Calculated properties

| formula | space group | case | theory | remark | result | lab value |
|---|---|---|---|---|---|---|
| Cu2CdGeTe4 | I-42m | - | OFR2 | - | calculated max. energy gap near E_F 0.387 eV; calculated highest occupied to lowest unoccupied eigenvalue gap 0.000 eV | - |
| SnPtO4(100) surface | Cmmm | 6.5 Å thick | BEEF-vdW | - | ionisation energy 6.92 eV | - |
| Mg4La2PtPd(010) surface | Amm2 | 4.3 Å thick | SevenNet-0 (machine-learned potential) | - | surface energy 0.74 J/m2 | - |
| Ca2Pt2SiGe | P2_1 | - | HSE06 | - | formation enthalpy -0.99 eV/atom | - |
| Mg3Y3RhAgCu | P3 | neutral V_Mg, 27-atom supercell | optPBE-vdW | - | electronic DOS in a window of about ±0.4 eV centered on the Fermi energy 0.765 states/eV per atom | - |
| Mg2Sn3O8 | C2/m | - | r2SCAN | - | V/N 12.4 Å³/atom | - |
| MgYRh4Sb2 | R-3m | - | PBEsol | without LO-TO splitting | maximum zone-center phonon frequency (no LO-TO splitting) 380 cm^-1 | - |
| Ag2HgSiSeTe3 | Cm | - | PET-OMat-S (machine-learned potential) | - | lowest optical-branch frequency at the BZ center (negative for an imaginary mode) 19.72 cm^-1 | - |
| Hf8Sn(100) surface | I4/mmm | 4.7 Å thick | r2SCAN | - | work function 3.57 eV | - |
| Y6RuSb2(10-10) surface | P-62m | 14.1 Å thick | HSE12s | doubtful: it includes the strain energy of another functional's geometry | surface energy 0.80 J/m2 | - |
| Mo3VSe4Te4 | P1 | neutral Te vacancy (site 3 of 4), 24-atom cell | HSE03 | - | net spin magnetisation per cell 1.782 μ_B; maximum atom-resolved spin moment 1.430 μ_B | - |
| L12 TiPt3 | Pm-3m | Pb substituting for Pt, 1 in 24 | r2SCAN | - | lattice parameter along the a axis 3.945 angstrom; ⟨d⟩ from the doped site to its 12 NNs 2.867 angstrom; volumetric strain based on volume per atom 1.886 % | - |
| Ga4AlAs5(010) surface | Cm | 8.1 Å thick | LDA | doubtful: it includes the strain energy of another functional's geometry | surface energy 0.84 J/m2 | - |
| Zr6SiSb2 | P31m | neutral Si_Sb, 27-atom supercell | r2SCAN | - | mean outward NN displacement Δr around the defect -0.073 angstrom; maximum host-atom displacement Δr_max 0.081 angstrom | - |
| Sn7Ge6Si3 | Pm | neutral Ge_Si (site 1 of 3), 32-atom supercell | r2SCAN | - | mean outward NN displacement Δr around the defect 0.047 angstrom; maximum host-atom displacement Δr_max 0.053 angstrom | - |
| Pd7InSb2 | I4/mmm | (100) surface, 8.0 Å film | r2SCAN | - | calculated energy band gap 0.00 eV | - |
| La2Pd3AuSb4 | C222 | Si_Sb (site 2 of 3), site fraction 1/12 | PBEsol | - | substitutional energy -0.22 eV | - |
| nickel selenide | P-3m1 | neutral V_Se, Ni-rich limit, 36-atom supercell | r2SCAN+rVV10 | - | formation enthalpy 2.20 eV | - |
| Mg2Pb2S3Se | Pm | Br_S (site 3 of 3), site fraction 1/12 | LDA | - | substitutional energy 0.68 eV | - |
| RbAgO2(100) surface | C2/c | 6.5 Å thick | HSE06 | - | surface energy 0.25 J/m2 | - |
| arsenic telluride | P-1 | Si_As, site fraction 1/14 | HSE06+D3(BJ) | - | calculated max. energy gap near E_F 0.387 eV; calculated highest occupied to lowest unoccupied eigenvalue gap 0.000 eV | undoped As2Te3 (amorphous): optical gap = 0.83 eV (298 K, from (αħω)^1/2 extrapolation) |
| Ti3InS6 | P-3m1 | O substituting for S (site 1 of 3), 1 in 24 | r2SCAN+rVV10 | - | electronic DOS in a window of about ±0.4 eV centered on the Fermi energy 0.367 states/eV per atom | - |
| Zn2SiF8 | C2/m | - | r2SCAN | - | average electron effective mass 0.52 mₑ | - |
| famatinite-type InGa3P4 | I-42m | - | WC | - | calculated max. energy gap near E_F 1.228 eV; calculated highest occupied to lowest unoccupied eigenvalue gap 1.228 eV | - |